## KMg4SbBi2 [P4/mmm], +1.6% strain applied along the [001] axis
GGA-PBEsol results
volume: 31.0 Å^3/atom

## Zn3Zr4Ta [P4/mmm]
DFT-LDA results
remark: doubtful: it includes the strain energy of another functional's geometry
formation energy: -0.19 eV atom⁻¹

## HfSr2Se4 [Pbam], keeping the Sr2HfS4 lattice
r2SCAN+D3(BJ) results
remark: doubtful
average high-frequency dielectric constant: 6.777
long-wavelength index of refraction (isotropic average): 2.603

## Sn2Pt2S4TeSe3 [Cm]
rev-vdW-DF2 results
remark: doubtful: it includes the strain energy of another functional's geometry
energy relative to the composition-weighted average of SnPtS2Te2 and SnPtS2Se2 in their P2/m forms: 3.575 meV atom⁻¹

## rock-salt CaO [Fm-3m], +1.5% shear strain between [110] and [001]
r²SCAN results
average nearest-neighbor distance: 2.405 Å
min. Ca–1NN distance: 2.405 Å
first-shell Ca bond distance (max.): 2.405 Å

## HgCd4S2Se3 [R3m]
HSE results
volume: 27.6 Å^3/atom

## Zn2PtSc3 [P-3m1]
PET-OMat-S (machine-learned potential) results
lowest optical-branch frequency at the BZ center (negative for an imaginary mode): 63.61 cm⁻¹

## Ag4YLa3Te8 [P1]
r²SCAN results
directionally averaged hole effective mass (harmonic mean): 0.498 mₑ
highest Gamma-point phonon wavenumber of the calculated cell: 174.2 cm⁻¹
energy relative to the composition-weighted average of YAgTe2 and LaAgTe2 in their P212121 forms: 3.526 meV atom⁻¹

## V2NbZrGe2 [P4mm]
HSE results
lowest optical-branch frequency at the BZ center (negative for an imaginary mode): 107.4 cm⁻¹

## ZnHgMg2Te4 [Pmm2]
PET-OMAD-S (machine-learned potential) results
remark: without LO-TO splitting
maximum zone-center phonon frequency (no LO-TO splitting): 258 cm⁻¹

## TaAgAl2 [P4/mmm]
r²SCAN results
formation energy: -0.16 eV atom⁻¹

## Cu2AuPd [R3m]
PET-OMat-S (machine-learned potential) results
elastic stiffness coefficient c44: 37.26 GPa
Hill-averaged Poisson ratio: 0.373
aggregate compressional wave velocity VP: 4.013 km s⁻¹
aggregate shear-wave velocity VS: 1.805 km s⁻¹
elastic Debye temperature θD: 248.8 K

## Al2AgTe3I [Cm]
r²SCAN results
formation energy: -0.56 eV atom⁻¹

## CaNi2Si [Pmmn]
GGA-PBEsol results
elastic Debye temperature θD: 360.2 K

## SnHfO4 [Cmmm], (001)-plane biaxial strain: -1.5%
DD-r2SCANH results
calculated minimum vertical band gap: 5.189 eV

## CdSiBr6 [R-3]
GGA-PBEsol results
lowest optical-branch frequency at the BZ center (negative for an imaginary mode): 47.54 cm⁻¹

## W2IrCo [P4/mmm], on the lattice of W2IrRh
HSEsol results
density of states within about 0.2 eV of the Fermi energy: 0.354 states/eV per atom
mean Fermi velocity ⟨vF⟩: 8.438 10⁵ m/s

## Ti2SSe3 [Pm], +3% axial strain along [100] at fixed cross-section
r2SCAN+D3(BJ) results
lowest optical-branch frequency at the BZ center (negative for an imaginary mode): -65.67 cm⁻¹

## Zn2SnSiSb2P2 [P1]
HSE results
density ρ: 4.872 g/cc
average nearest-neighbor distance: 2.416 Å
lattice constant a: 5.866 Å
lattice constant b: 5.880 Å
unit cell dimension c: 7.051 Å
average distance between P and its 4 nearest neighbours: 2.406 Å

## C15b Ni4YMg
r²SCAN results
calculated energy gap: 0.00 eV

## Pb2Mg2S3Se [R3m]
r²SCAN results
remark: without LO-TO splitting
maximum zone-center phonon frequency (no LO-TO splitting): 339 cm⁻¹

## Al2InBN4 [P-42m]
HSE results
calculated minimum vertical band gap: 3.336 eV

## Mg2Zn2S3Te [Cmmm]
MS-PBEl results
volume: 19.1 Å^3/atom

## GaHf2N [R3m], P = 2.5 GPa
r²SCAN results
density of states within about 0.2 eV of the Fermi energy: 0.316 states/eV per atom
mean Fermi velocity ⟨vF⟩: 5.647 10⁵ m/s
direction-averaged ωp: 4.427 eV
bare in-plane plasma frequency ωp,ab: 4.871 eV
intraband plasma energy for polarisation parallel to the c axis: 3.370 eV
orientationally averaged ρλ figure of merit: 15.73 10⁻¹⁶ Ω m²